Relaxed structures from a DFT study of these cases:
- (benzene)(1,3-cyclohexadiene)ruthenium adsorbed on bare Cu(111)
- the reaction Ru(C6H6)(chd) → C12H13Ru* + H* (by C-H scission; Ru(C6H6)(chd) = (benzene)(1,3-cyclohexadiene)ruthenium) on bare Cu(111)
- the reaction Ru(C6H6)(chd) → Ru(chd)* + C6H6* (Ru(C6H6)(chd) = (benzene)(1,3-cyclohexadiene)ruthenium) on bare Cu(111)

They can include metastable forms and reference structures, such as a clean host or a free molecule. Learned potentials proposed many of the starting structures, and made any amorphous part.

A slab (C12Cu64H14Ru), relaxed in r2SCAN+rVV10 with the first 32 atoms held:
91
Lattice="10.07 0 0 -5.035 8.7209 0 0 0 27.5" pbc="T T F"
Cu 0 1.454 6
Cu 2.518 1.454 6
Cu 5.035 1.454 6
Cu 7.552 1.454 6
Cu -1.259 3.634 6
Cu 1.259 3.634 6
Cu 3.776 3.634 6
Cu 6.294 3.634 6
Cu -2.518 5.814 6
Cu 0 5.814 6
Cu 2.518 5.814 6
Cu 5.035 5.814 6
Cu -3.776 7.994 6
Cu -1.259 7.994 6
Cu 1.259 7.994 6
Cu 3.776 7.994 6
Cu 1.259 0.727 8.056
Cu 3.776 0.727 8.056
Cu 6.294 0.727 8.056
Cu 8.811 0.727 8.056
Cu 0 2.907 8.056
Cu 2.518 2.907 8.056
Cu 5.035 2.907 8.056
Cu 7.552 2.907 8.056
Cu -1.259 5.087 8.056
Cu 1.259 5.087 8.056
Cu 3.776 5.087 8.056
Cu 6.294 5.087 8.056
Cu -2.518 7.267 8.056
Cu 0 7.267 8.056
Cu 2.518 7.267 8.056
Cu 5.035 7.267 8.056
Cu 2.507 0.003 10.094
Cu 5.027 0.006 10.099
Cu 7.547 0.004 10.095
Cu 10.062 0.002 10.095
Cu 1.252 2.187 10.104
Cu 3.769 2.184 10.099
Cu 6.285 2.184 10.1
Cu 8.803 2.186 10.103
Cu -0.007 4.365 10.128
Cu 2.508 4.364 10.104
Cu 5.027 4.367 10.095
Cu 7.545 4.364 10.103
Cu -1.265 6.545 10.104
Cu 1.249 6.545 10.104
Cu 3.77 6.546 10.097
Cu 6.283 6.547 10.095
Cu -0.01 1.446 12.122
Cu 2.515 1.451 12.132
Cu 5.026 1.46 12.145
Cu 7.537 1.453 12.134
Cu -1.285 3.631 12.149
Cu 3.778 3.637 12.132
Cu 6.275 3.638 12.135
Cu -2.54 5.826 12.123
Cu 2.518 5.825 12.125
Cu 5.025 5.82 12.141
Cu -3.787 8 12.141
Cu -1.272 8.01 12.132
Cu 1.252 8.011 12.131
Cu 3.767 8 12.141
Cu 1.265 3.629 12.154
Cu -0.01 5.838 12.153
H 0.055 1.915 15.038
C 0.061 2.998 14.994
H 2.229 3.129 14.998
H 7.954 3.178 15.027
C -1.174 3.708 14.99
C 1.301 3.686 14.959
C -1.141 5.131 14.991
C 1.314 5.109 15.028
H -2.071 5.687 15.032
C 0.09 5.835 14.962
H 0.096 6.917 15.003
H 2.259 5.641 15.054
Ru 0.068 4.408 16.694
H -1.511 6.251 18.142
H 0.73 2.079 18.155
C -0.993 5.316 18.343
C 0.237 3.029 18.35
C 1.094 4.156 18.549
C 0.42 5.409 18.547
H 8.378 2.154 18.633
H 2.176 4.093 18.576
H 7.287 4.181 18.603
H 0.964 6.347 18.574
C -1.077 2.928 19.098
C -1.807 4.278 19.087
H -0.889 2.593 20.127
H -2.005 4.626 20.109

A slab (C12Cu64H14Ru), relaxed in r2SCAN+rVV10 with the first 32 atoms held:
91
Lattice="10.07 0 0 -5.035 8.7209 0 0 0 27.5" pbc="T T F"
Cu 0 1.454 6
Cu 2.518 1.454 6
Cu 5.035 1.454 6
Cu 7.552 1.454 6
Cu -1.259 3.634 6
Cu 1.259 3.634 6
Cu 3.776 3.634 6
Cu 6.294 3.634 6
Cu -2.518 5.814 6
Cu 0 5.814 6
Cu 2.518 5.814 6
Cu 5.035 5.814 6
Cu -3.776 7.994 6
Cu -1.259 7.994 6
Cu 1.259 7.994 6
Cu 3.776 7.994 6
Cu 1.259 0.727 8.056
Cu 3.776 0.727 8.056
Cu 6.294 0.727 8.056
Cu 8.811 0.727 8.056
Cu 0 2.907 8.056
Cu 2.518 2.907 8.056
Cu 5.035 2.907 8.056
Cu 7.552 2.907 8.056
Cu -1.259 5.087 8.056
Cu 1.259 5.087 8.056
Cu 3.776 5.087 8.056
Cu 6.294 5.087 8.056
Cu -2.518 7.267 8.056
Cu 0 7.267 8.056
Cu 2.518 7.267 8.056
Cu 5.035 7.267 8.056
Cu 2.507 0.004 10.094
Cu 5.026 0.005 10.098
Cu 7.545 0.005 10.098
Cu 10.065 0.004 10.094
Cu 1.251 2.185 10.102
Cu 3.768 2.183 10.097
Cu 6.285 2.185 10.102
Cu 8.803 2.183 10.097
Cu -0.006 4.367 10.113
Cu 2.507 4.367 10.113
Cu 5.029 4.366 10.097
Cu 7.543 4.366 10.097
Cu -1.267 6.546 10.103
Cu 1.251 6.543 10.113
Cu 3.768 6.545 10.103
Cu 6.286 6.548 10.094
Cu -0.013 1.453 12.133
Cu 2.511 1.453 12.134
Cu 5.025 1.46 12.144
Cu 7.542 1.46 12.144
Cu -1.283 3.632 12.124
Cu 1.249 3.624 12.147
Cu 3.78 3.631 12.125
Cu 6.284 3.639 12.144
Cu -2.537 5.821 12.132
Cu -0.025 5.828 12.15
Cu 5.035 5.82 12.131
Cu -3.786 8.001 12.14
Cu -1.275 8.008 12.131
Cu 1.248 8.015 12.127
Cu 3.772 8.008 12.13
Cu 2.522 5.827 12.15
H 1.265 2.692 15.042
C 1.257 3.773 15.008
H -0.909 3.947 15.049
C 0.028 4.491 15.008
C 2.476 4.509 15.011
C 0.01 5.909 14.978
C 2.475 5.926 14.98
H -0.935 6.438 15.016
H 3.412 6.469 15.018
C 1.238 6.628 15.045
H 3.421 3.978 15.054
H 1.23 7.712 15.069
Ru 1.245 5.2 16.712
H -1.129 4.692 18.159
H 3.606 4.676 18.175
C -0.06 4.704 18.361
C 2.536 4.695 18.37
H 0.081 2.592 18.643
C 0.53 5.992 18.558
C 1.953 5.988 18.563
H -0.035 6.918 18.581
H 2.524 6.909 18.59
H 2.382 2.584 18.656
C 0.464 3.499 19.115
C 1.999 3.495 19.122
H 0.067 3.504 20.139
H 2.386 3.5 20.149

A slab (C12Cu64H14Ru), relaxed in r2SCAN+rVV10 with the first 32 atoms held:
91
Lattice="10.07 0 0 -5.035 8.7209 0 0 0 27.5" pbc="T T F"
Cu 0 1.454 6
Cu 2.518 1.454 6
Cu 5.035 1.454 6
Cu 7.552 1.454 6
Cu -1.259 3.634 6
Cu 1.259 3.634 6
Cu 3.776 3.634 6
Cu 6.294 3.634 6
Cu -2.518 5.814 6
Cu 0 5.814 6
Cu 2.518 5.814 6
Cu 5.035 5.814 6
Cu -3.776 7.994 6
Cu -1.259 7.994 6
Cu 1.259 7.994 6
Cu 3.776 7.994 6
Cu 1.259 0.727 8.056
Cu 3.776 0.727 8.056
Cu 6.294 0.727 8.056
Cu 8.811 0.727 8.056
Cu 0 2.907 8.056
Cu 2.518 2.907 8.056
Cu 5.035 2.907 8.056
Cu 7.552 2.907 8.056
Cu -1.259 5.087 8.056
Cu 1.259 5.087 8.056
Cu 3.776 5.087 8.056
Cu 6.294 5.087 8.056
Cu -2.518 7.267 8.056
Cu 0 7.267 8.056
Cu 2.518 7.267 8.056
Cu 5.035 7.267 8.056
Cu 2.505 0.006 10.095
Cu 5.027 0.006 10.096
Cu 7.549 0.006 10.094
Cu 10.062 0.004 10.095
Cu 1.25 2.185 10.101
Cu 3.768 2.186 10.101
Cu 6.286 2.186 10.101
Cu 8.804 2.185 10.101
Cu -0.008 4.367 10.115
Cu 2.509 4.363 10.103
Cu 5.027 4.366 10.099
Cu 7.544 4.364 10.103
Cu -1.266 6.544 10.105
Cu 1.25 6.544 10.105
Cu 3.77 6.546 10.099
Cu 6.284 6.546 10.099
Cu -0.01 1.451 12.132
Cu 2.509 1.457 12.14
Cu 5.025 1.462 12.142
Cu 7.541 1.457 12.139
Cu -1.276 3.632 12.141
Cu 1.255 3.632 12.14
Cu 3.771 3.638 12.14
Cu 6.278 3.638 12.139
Cu -2.538 5.819 12.131
Cu 2.518 5.818 12.131
Cu 5.025 5.82 12.143
Cu -3.789 8 12.137
Cu -1.275 8.013 12.118
Cu 1.255 8.013 12.117
Cu 3.769 8 12.136
Cu -0.01 5.826 12.153
H 1.115 3.524 14.386
H -1.185 3.566 14.368
H -1.28 7.315 14.618
H 1.287 7.283 14.616
C 0.709 6.424 14.95
C -0.723 6.442 14.952
C -0.801 3.928 15.35
C 0.729 3.908 15.358
C -1.323 5.319 15.608
C 1.284 5.289 15.607
H 2.356 5.334 15.784
H -2.394 5.389 15.785
H -1.21 3.235 16.089
H 1.111 3.216 16.112
Ru -0.005 6.397 16.954
H 5.151 0.623 17.457
C 0.068 8.371 17.93
H 2.227 8.119 18.019
H -2.104 8.309 17.983
C -1.189 7.792 18.242
C 1.266 7.684 18.263
C 1.197 6.383 18.811
C -1.243 6.489 18.784
H -2.204 6.013 18.934
H 2.111 5.828 18.98
C -0.054 5.77 19.08
H -0.101 4.768 19.482

A slab (C12Cu64H14Ru), relaxed in r2SCAN+rVV10 with the first 32 atoms held:
91
Lattice="10.07 0 0 -5.035 8.7209 0 0 0 27.5" pbc="T T F"
Cu 0 1.454 6
Cu 2.518 1.454 6
Cu 5.035 1.454 6
Cu 7.552 1.454 6
Cu -1.259 3.634 6
Cu 1.259 3.634 6
Cu 3.776 3.634 6
Cu 6.294 3.634 6
Cu -2.518 5.814 6
Cu 0 5.814 6
Cu 2.518 5.814 6
Cu 5.035 5.814 6
Cu -3.776 7.994 6
Cu -1.259 7.994 6
Cu 1.259 7.994 6
Cu 3.776 7.994 6
Cu 1.259 0.727 8.056
Cu 3.776 0.727 8.056
Cu 6.294 0.727 8.056
Cu 8.811 0.727 8.056
Cu 0 2.907 8.056
Cu 2.518 2.907 8.056
Cu 5.035 2.907 8.056
Cu 7.552 2.907 8.056
Cu -1.259 5.087 8.056
Cu 1.259 5.087 8.056
Cu 3.776 5.087 8.056
Cu 6.294 5.087 8.056
Cu -2.518 7.267 8.056
Cu 0 7.267 8.056
Cu 2.518 7.267 8.056
Cu 5.035 7.267 8.056
Cu 2.507 0.006 10.096
Cu 5.026 0.005 10.102
Cu 7.543 0.005 10.104
Cu 10.063 0.005 10.1
Cu 1.251 2.182 10.096
Cu 3.765 2.183 10.095
Cu 6.285 2.187 10.099
Cu 8.805 2.185 10.098
Cu -0.008 4.366 10.101
Cu 2.51 4.365 10.104
Cu 5.028 4.364 10.098
Cu 7.544 4.365 10.101
Cu -1.267 6.545 10.101
Cu 1.255 6.546 10.118
Cu 3.767 6.544 10.108
Cu 6.287 6.547 10.096
Cu -0.009 1.46 12.14
Cu 2.507 1.458 12.141
Cu 5.021 1.467 12.133
Cu 7.544 1.472 12.13
Cu -1.27 3.639 12.14
Cu 1.246 3.627 12.126
Cu 3.773 3.63 12.132
Cu 6.285 3.64 12.145
Cu -2.528 5.819 12.141
Cu -0.016 5.817 12.137
Cu 5.039 5.815 12.127
Cu -3.786 8 12.14
Cu -1.279 8.004 12.129
Cu 1.241 8.015 12.141
Cu 3.771 8.006 12.133
Cu 2.519 5.804 12.154
H 2.971 4.627 15.016
C 2.474 5.59 14.998
C 3.241 6.782 15.048
C 0.408 6.932 15.044
H 8.235 0.244 15.112
H 5.729 0.356 15.137
H 0.464 4.754 15.095
C 1.054 5.664 15.076
H 4.322 6.717 15.086
H -0.672 6.997 15.083
C 1.189 8.115 15.073
C 2.611 8.058 15.075
Ru 1.845 6.837 16.756
H 4.137 6.002 18.187
H 0.12 8.506 18.243
C 3.223 6.551 18.399
C 1.02 7.924 18.43
H 2.038 4.679 18.597
C 2.044 5.763 18.588
H -0.135 6.033 18.628
C 0.836 6.516 18.606
H 7.297 0.915 18.734
H 4.215 8.418 18.701
C 3.413 7.843 19.168
C 2.11 8.653 19.188
H 6.815 0.119 20.218
H 3.75 7.617 20.188

A slab (C12Cu64H14Ru), relaxed in r2SCAN+rVV10 with the first 32 atoms held:
91
Lattice="10.07 0 0 -5.035 8.7209 0 0 0 27.5" pbc="T T F"
Cu 0 1.454 6
Cu 2.518 1.454 6
Cu 5.035 1.454 6
Cu 7.552 1.454 6
Cu -1.259 3.634 6
Cu 1.259 3.634 6
Cu 3.776 3.634 6
Cu 6.294 3.634 6
Cu -2.518 5.814 6
Cu 0 5.814 6
Cu 2.518 5.814 6
Cu 5.035 5.814 6
Cu -3.776 7.994 6
Cu -1.259 7.994 6
Cu 1.259 7.994 6
Cu 3.776 7.994 6
Cu 1.259 0.727 8.056
Cu 3.776 0.727 8.056
Cu 6.294 0.727 8.056
Cu 8.811 0.727 8.056
Cu 0 2.907 8.056
Cu 2.518 2.907 8.056
Cu 5.035 2.907 8.056
Cu 7.552 2.907 8.056
Cu -1.259 5.087 8.056
Cu 1.259 5.087 8.056
Cu 3.776 5.087 8.056
Cu 6.294 5.087 8.056
Cu -2.518 7.267 8.056
Cu 0 7.267 8.056
Cu 2.518 7.267 8.056
Cu 5.035 7.267 8.056
Cu 2.508 0.006 10.103
Cu 5.029 0.006 10.1
Cu 7.546 0.004 10.098
Cu 10.06 0.005 10.102
Cu 1.25 2.185 10.102
Cu 3.768 2.185 10.103
Cu 6.287 2.184 10.099
Cu 8.803 2.182 10.097
Cu -0.006 4.365 10.098
Cu 2.51 4.365 10.102
Cu 5.025 4.364 10.1
Cu 7.543 4.363 10.096
Cu -1.267 6.545 10.104
Cu 1.252 6.545 10.102
Cu 3.767 6.545 10.102
Cu 6.285 6.545 10.102
Cu -0.011 1.46 12.141
Cu 2.506 1.465 12.139
Cu 5.028 1.464 12.138
Cu 7.542 1.458 12.137
Cu -1.267 3.635 12.122
Cu 1.249 3.64 12.141
Cu 3.765 3.64 12.145
Cu 6.279 3.637 12.134
Cu -2.529 5.811 12.131
Cu -0.006 5.816 12.138
Cu 2.507 5.819 12.144
Cu 5.021 5.815 12.138
Cu -3.792 8.001 12.135
Cu -1.264 8.005 12.125
Cu 1.255 8 12.136
Cu 3.765 7.999 12.141
H -1.049 7.785 14.285
H -1.864 3.738 14.45
H -3.57 7.25 14.451
H 0.42 4.454 15.173
C -1.594 7.837 15.234
C -2.983 7.537 15.326
C -1.69 4.048 15.479
C -0.393 4.435 15.891
H 6.316 3.745 16.073
C 7.308 4.03 16.403
Ru -1.859 6.082 16.399
C -0.948 8.049 16.489
H 0.139 8.088 16.468
C -3.478 7.495 16.666
H 5.595 7.079 16.795
C -0.193 4.883 17.214
H 3.572 1.257 17.28
C 3.426 0.2 17.538
H 1.316 0.755 17.462
H 0.778 5.259 17.511
C -3.103 8.586 17.649
C -2.544 4.452 17.736
C -1.263 4.883 18.155
H 6.693 4.498 18.427
H 3.927 0.046 18.497
H -3.347 8.252 18.66
H -1.103 5.228 19.167

A slab (C12Cu64H14Ru), relaxed in r2SCAN+rVV10 with the first 32 atoms held:
91
Lattice="10.07 0 0 -5.035 8.7209 0 0 0 27.5" pbc="T T F"
Cu 0 1.454 6
Cu 2.518 1.454 6
Cu 5.035 1.454 6
Cu 7.552 1.454 6
Cu -1.259 3.634 6
Cu 1.259 3.634 6
Cu 3.776 3.634 6
Cu 6.294 3.634 6
Cu -2.518 5.814 6
Cu 0 5.814 6
Cu 2.518 5.814 6
Cu 5.035 5.814 6
Cu -3.776 7.994 6
Cu -1.259 7.994 6
Cu 1.259 7.994 6
Cu 3.776 7.994 6
Cu 1.259 0.727 8.056
Cu 3.776 0.727 8.056
Cu 6.294 0.727 8.056
Cu 8.811 0.727 8.056
Cu 0 2.907 8.056
Cu 2.518 2.907 8.056
Cu 5.035 2.907 8.056
Cu 7.552 2.907 8.056
Cu -1.259 5.087 8.056
Cu 1.259 5.087 8.056
Cu 3.776 5.087 8.056
Cu 6.294 5.087 8.056
Cu -2.518 7.267 8.056
Cu 0 7.267 8.056
Cu 2.518 7.267 8.056
Cu 5.035 7.267 8.056
Cu 2.505 0.006 10.092
Cu 5.029 0.005 10.099
Cu 7.545 0.005 10.102
Cu 10.062 0.006 10.097
Cu 1.25 2.184 10.101
Cu 3.767 2.184 10.1
Cu 6.287 2.185 10.101
Cu 8.803 2.184 10.099
Cu -0.008 4.368 10.113
Cu 2.509 4.362 10.102
Cu 5.028 4.365 10.1
Cu 7.544 4.363 10.098
Cu -1.264 6.544 10.103
Cu 1.249 6.544 10.111
Cu 3.77 6.546 10.099
Cu 6.285 6.548 10.095
Cu -0.013 1.455 12.137
Cu 2.508 1.457 12.139
Cu 5.025 1.463 12.139
Cu 7.542 1.46 12.143
Cu -1.277 3.634 12.135
Cu 1.25 3.629 12.141
Cu 3.774 3.634 12.134
Cu 6.284 3.638 12.143
Cu -2.538 5.818 12.123
Cu 2.522 5.817 12.126
Cu 5.031 5.821 12.137
Cu -3.788 8.001 12.139
Cu -1.28 8.013 12.113
Cu 1.252 8.007 12.137
Cu 3.77 8.002 12.137
Cu -0.012 5.821 12.16
H 1.277 3.637 14.385
H 2.967 5.197 14.431
H -1.337 6.36 14.564
H 0.572 8.072 14.646
C -0.346 6.086 14.919
C 0.716 7.045 14.978
C 1.282 4.174 15.361
C 2.418 5.198 15.397
C -0.053 4.843 15.571
H -0.896 4.168 15.704
C 1.883 6.584 15.666
H 2.637 7.339 15.88
H 1.425 3.395 16.115
H 3.161 4.935 16.154
Ru 0.134 6.508 16.952
H -1.831 8.717 17.425
H -2.736 6.427 17.885
C -1.208 7.973 17.906
H 5.555 0.56 18.077
C -1.727 6.682 18.182
C 0.119 8.299 18.29
C -0.885 5.694 18.74
C 0.95 7.302 18.85
H -1.258 4.686 18.866
C 0.46 5.991 19.084
H 1.988 7.53 19.06
H 1.103 5.229 19.5

A slab (C12Cu64H14Ru), relaxed in r2SCAN+rVV10 with the first 32 atoms held:
91
Lattice="10.07 0 0 -5.035 8.7209 0 0 0 27.5" pbc="T T F"
Cu 0 1.454 6
Cu 2.518 1.454 6
Cu 5.035 1.454 6
Cu 7.552 1.454 6
Cu -1.259 3.634 6
Cu 1.259 3.634 6
Cu 3.776 3.634 6
Cu 6.294 3.634 6
Cu -2.518 5.814 6
Cu 0 5.814 6
Cu 2.518 5.814 6
Cu 5.035 5.814 6
Cu -3.776 7.994 6
Cu -1.259 7.994 6
Cu 1.259 7.994 6
Cu 3.776 7.994 6
Cu 1.259 0.727 8.056
Cu 3.776 0.727 8.056
Cu 6.294 0.727 8.056
Cu 8.811 0.727 8.056
Cu 0 2.907 8.056
Cu 2.518 2.907 8.056
Cu 5.035 2.907 8.056
Cu 7.552 2.907 8.056
Cu -1.259 5.087 8.056
Cu 1.259 5.087 8.056
Cu 3.776 5.087 8.056
Cu 6.294 5.087 8.056
Cu -2.518 7.267 8.056
Cu 0 7.267 8.056
Cu 2.518 7.267 8.056
Cu 5.035 7.267 8.056
Cu 5.039 0.007 10.135
Cu 10.064 0.008 10.085
Cu 1.249 2.183 10.078
Cu 3.776 2.183 10.1
Cu 6.292 2.185 10.064
Cu 8.797 2.175 10.099
Cu -0.005 4.386 10.109
Cu 2.51 4.364 10.085
Cu 5.038 4.356 10.111
Cu 7.539 4.353 10.108
Cu -1.265 6.545 10.1
Cu 1.251 6.557 10.123
Cu 3.773 6.55 10.083
Cu 6.286 6.55 10.09
Cu -2.504 8.715 10.118
Cu 7.513 0.001 10.155
Cu -0.005 1.46 12.123
Cu 2.504 1.469 12.115
Cu 5.036 1.518 12.126
Cu -1.252 3.64 12.115
Cu 1.258 3.629 12.114
Cu 3.749 3.655 12.135
Cu -2.562 5.807 12.11
Cu 2.552 5.803 12.097
Cu 5.032 5.821 12.132
Cu -3.785 8.002 12.126
Cu 3.778 8.002 12.107
Cu 7.548 1.482 12.176
Cu 6.285 3.645 12.197
Cu -0.024 5.807 12.168
Cu -1.272 7.996 12.186
Cu 1.267 7.978 12.329
H 6.283 2.187 13.128
C 0.027 7.418 13.829
H 0.8 5.39 14.202
H 4.204 7.983 14.319
H 4.453 0.767 14.384
C 0.161 6.183 14.609
H -1.849 5.441 14.738
C -0.52 8.45 14.707
H 8.259 1.412 15.118
C 3.593 8 15.222
C -1.021 5.688 15.421
H 3.645 5.854 15.454
Ru 1.317 7.752 15.52
C 8.084 0.499 15.678
H -0.757 4.757 15.929
C 3.296 6.79 15.877
C -0.764 8.071 16.056
C -1.442 6.771 16.412
H -2.532 6.913 16.41
H 4.092 0.172 16.748
C 7.315 0.515 16.864
C 2.539 6.8 17.085
H 6.873 1.439 17.214
H -1.168 6.492 17.434
H 2.316 5.875 17.6
C 2.055 8.029 17.581
H 1.435 8.041 18.469

A slab (C12Cu64H14Ru), relaxed in r2SCAN+rVV10 with the first 32 atoms held:
91
Lattice="10.07 0 0 -5.035 8.7209 0 0 0 27.5" pbc="T T F"
Cu 0 1.454 6
Cu 2.518 1.454 6
Cu 5.035 1.454 6
Cu 7.553 1.454 6
Cu -1.259 3.634 6
Cu 1.259 3.634 6
Cu 3.776 3.634 6
Cu 6.294 3.634 6
Cu -2.517 5.814 6
Cu 0 5.814 6
Cu 2.517 5.814 6
Cu 5.035 5.814 6
Cu -3.776 7.994 6
Cu -1.259 7.994 6
Cu 1.259 7.994 6
Cu 3.776 7.994 6
Cu 1.259 0.727 8.055
Cu 3.776 0.727 8.055
Cu 6.294 0.727 8.055
Cu 8.811 0.727 8.055
Cu 0 2.907 8.055
Cu 2.517 2.907 8.055
Cu 5.035 2.907 8.055
Cu 7.552 2.907 8.055
Cu -1.259 5.087 8.055
Cu 1.259 5.087 8.055
Cu 3.776 5.087 8.055
Cu 6.294 5.087 8.055
Cu -2.518 7.267 8.055
Cu 0 7.267 8.055
Cu 2.518 7.267 8.055
Cu 5.035 7.267 8.055
Cu 2.511 0.007 10.084
Cu 5.036 0.002 10.104
Cu 10.055 0 10.103
Cu 1.251 2.184 10.08
Cu 3.769 2.185 10.081
Cu 6.288 2.183 10.093
Cu 8.802 2.183 10.092
Cu -0.012 4.365 10.102
Cu 2.51 4.369 10.104
Cu 5.031 4.366 10.102
Cu 7.545 4.369 10.104
Cu 1.257 6.546 10.138
Cu 3.763 6.545 10.137
Cu -1.256 6.551 10.085
Cu 6.279 6.551 10.085
Cu 2.51 8.717 10.134
Cu 0.009 1.465 12.108
Cu 2.507 1.464 12.134
Cu 5.005 1.469 12.112
Cu 7.539 1.491 12.14
Cu 1.244 3.615 12.113
Cu 3.77 3.617 12.116
Cu -2.523 5.9 12.102
Cu -3.769 8.018 12.12
Cu -1.282 8.02 12.12
Cu -1.252 3.605 12.175
Cu 6.263 3.611 12.174
Cu -0.051 5.791 12.156
Cu 2.509 5.77 12.173
Cu 5.07 5.794 12.157
Cu 1.213 8.017 12.177
Cu 3.803 8.016 12.173
Ru -2.535 4.617 14.118
H 7.29 1.018 14.589
H 0.482 5.82 14.629
C 2.637 5.87 14.604
H 4.763 6.244 14.636
C 1.364 6.45 14.595
C 3.775 6.69 14.601
C 1.221 7.847 14.576
C 3.642 8.083 14.584
C 2.361 8.659 14.568
H 2.743 4.794 14.689
H 0.235 8.293 14.651
H 4.52 8.716 14.661
H -0.149 4.048 15.548
H 5.131 4.315 15.59
C -1.218 4.13 15.728
C 6.204 4.275 15.752
H 8.57 2.029 15.934
C -1.761 5.434 15.929
C -3.179 5.512 15.941
H -1.167 6.341 15.921
H -3.668 6.48 15.947
H 6.247 2.156 15.971
C 8.236 2.942 16.433
C 6.697 3.029 16.453
H -1.438 2.886 17.456
H 6.324 3.025 17.486

A slab (C12Cu64H14Ru), relaxed in r2SCAN+rVV10 with the first 32 atoms held:
91
Lattice="10.07 0 0 -5.035 8.7209 0 0 0 27.5" pbc="T T F"
Cu 0 1.454 6
Cu 2.518 1.454 6
Cu 5.035 1.454 6
Cu 7.552 1.454 6
Cu -1.259 3.634 6
Cu 1.259 3.634 6
Cu 3.776 3.634 6
Cu 6.294 3.634 6
Cu -2.518 5.814 6
Cu 0 5.814 6
Cu 2.518 5.814 6
Cu 5.035 5.814 6
Cu -3.776 7.994 6
Cu -1.259 7.994 6
Cu 1.259 7.994 6
Cu 3.776 7.994 6
Cu 1.259 0.727 8.056
Cu 3.776 0.727 8.056
Cu 6.294 0.727 8.056
Cu 8.811 0.727 8.056
Cu 0 2.907 8.056
Cu 2.518 2.907 8.056
Cu 5.035 2.907 8.056
Cu 7.552 2.907 8.056
Cu -1.259 5.087 8.056
Cu 1.259 5.087 8.056
Cu 3.776 5.087 8.056
Cu 6.294 5.087 8.056
Cu -2.518 7.267 8.056
Cu 0 7.267 8.056
Cu 2.518 7.267 8.056
Cu 5.035 7.267 8.056
Cu -0.006 0.012 10.087
Cu 2.516 0.007 10.098
Cu 5.017 0.003 10.126
Cu 7.54 0 10.101
Cu 1.254 2.19 10.094
Cu 3.775 2.188 10.107
Cu 6.279 2.185 10.13
Cu 8.803 2.186 10.093
Cu 7.549 4.345 10.073
Cu -0.007 4.373 10.103
Cu 2.511 4.37 10.096
Cu 5.035 4.373 10.114
Cu 1.253 6.545 10.107
Cu 3.783 6.538 10.111
Cu -1.255 6.551 10.086
Cu 6.287 6.551 10.094
Cu -0.012 1.489 12.121
Cu 2.498 1.473 12.127
Cu 7.564 1.452 12.129
Cu -1.254 3.631 12.139
Cu 1.254 3.651 12.146
Cu 3.758 3.655 12.122
Cu -2.487 5.753 12.063
Cu 2.508 5.822 12.138
Cu 1.245 7.994 12.146
Cu 3.764 7.999 12.122
Cu -3.811 8.063 12.117
Cu 5.006 1.452 12.168
Cu 6.292 3.645 12.171
Cu -0.014 5.823 12.166
Cu 5.051 5.821 12.213
Cu -1.313 7.962 12.197
Ru -3.333 6.786 14.125
H 3.777 1.302 14.738
H 4.565 8.498 14.658
H 4.781 3.568 14.845
C 4.844 1.415 14.89
C 5.652 0.288 15.041
C 5.408 2.69 14.959
H 0.185 8.017 14.968
H 4.166 6.04 15.063
C 6.778 2.834 15.169
H 7.218 3.825 15.195
C 5.272 7.876 15.194
C 7.015 0.435 15.272
H 1.797 0.675 15.257
C 7.581 1.707 15.328
H 2.595 8.274 15.401
H 8.646 1.823 15.492
C 5.077 6.489 15.453
C -3.511 8.383 15.53
C -2.586 7.43 16.034
H -1.551 7.748 16.119
H 5.52 4.823 16.742
H -2.331 5.479 16.839
C 5.606 5.91 16.751
C -3.003 6.332 16.983
H 4.969 6.258 17.574
H -2.848 6.659 18.019

A slab (C12Cu64H14Ru), relaxed in r2SCAN+rVV10 with the first 32 atoms held:
91
Lattice="10.07 0 0 -5.035 8.7209 0 0 0 27.5" pbc="T T F"
Cu 0 1.454 6
Cu 2.518 1.454 6
Cu 5.035 1.454 6
Cu 7.552 1.454 6
Cu -1.259 3.634 6
Cu 1.259 3.634 6
Cu 3.776 3.634 6
Cu 6.294 3.634 6
Cu -2.518 5.814 6
Cu 0 5.814 6
Cu 2.518 5.814 6
Cu 5.035 5.814 6
Cu -3.776 7.994 6
Cu -1.259 7.994 6
Cu 1.259 7.994 6
Cu 3.776 7.994 6
Cu 1.259 0.727 8.056
Cu 3.776 0.727 8.056
Cu 6.294 0.727 8.056
Cu 8.811 0.727 8.056
Cu 0 2.907 8.056
Cu 2.518 2.907 8.056
Cu 5.035 2.907 8.056
Cu 7.552 2.907 8.056
Cu -1.259 5.087 8.056
Cu 1.259 5.087 8.056
Cu 3.776 5.087 8.056
Cu 6.294 5.087 8.056
Cu -2.518 7.267 8.056
Cu 0 7.267 8.056
Cu 2.518 7.267 8.056
Cu 5.035 7.267 8.056
Cu 5.012 0.006 10.112
Cu 7.539 0.008 10.072
Cu 1.258 2.184 10.09
Cu 3.77 2.183 10.099
Cu 6.277 2.197 10.113
Cu 8.798 2.193 10.101
Cu -0.02 4.372 10.129
Cu 2.514 4.359 10.089
Cu 5.036 4.371 10.115
Cu 7.552 4.353 10.109
Cu -1.252 6.545 10.109
Cu 1.24 6.546 10.101
Cu 3.788 6.539 10.083
Cu 6.288 6.544 10.097
Cu -5.027 8.713 10.084
Cu -2.527 8.715 10.115
Cu -0.007 1.442 12.07
Cu 2.511 1.454 12.14
Cu 7.525 1.453 12.123
Cu 1.262 3.632 12.115
Cu 3.772 3.638 12.137
Cu -2.502 5.806 12.092
Cu 2.526 5.828 12.066
Cu 1.246 8.019 12.121
Cu 3.74 8.017 12.066
Cu 5.017 1.464 12.15
Cu -1.283 3.617 12.199
Cu 6.277 3.651 12.198
Cu 0.003 5.842 12.203
Cu 5.04 5.821 12.193
Cu -3.781 7.986 12.196
Cu -1.282 8.001 12.196
H 1.184 3.721 14.212
H 10 0.008 14.304
Ru -3.489 6.361 14.344
H 3.717 6.484 14.3
C 0.249 4.248 14.421
H -0.928 2.436 14.546
H 1.186 6.197 14.518
C -0.923 3.513 14.687
C 0.269 5.635 14.665
C 4.571 6.661 14.949
C 5.265 7.908 14.951
C -2.006 4.126 15.31
C -0.817 6.252 15.284
H 7.223 3.52 15.625
H -0.733 7.29 15.585
H 2.045 0.062 15.686
H 4.785 4.655 15.676
C -1.939 5.489 15.708
C 5.143 5.675 15.807
C -3.668 7.94 15.812
H -2.428 5.774 16.622
C 5.479 6.086 17.228
C -3.844 7.433 17.231
H 6.065 5.306 17.722
H -2.874 7.347 17.729
H 4.547 6.155 17.801
H -4.398 8.185 17.804
